We ran hybrid DFT (HSE06) on a Cl_O center in γ-BiB3O6 (space group P21/c) (at (0.23, 0.58, 0.94) on a 4e lattice site) (remark: further charges may be stable) and found that its transition level above valence band (+1/0) is 4.32 eV and its transition level below conduction band (+1/0) is 0.61 eV.
When a chemically disordered alloy of AgGaSe0.75S1.25 (space group I-42d) is calculated with hybrid DFT (HSE06), the calculated band gap is 1.9 eV.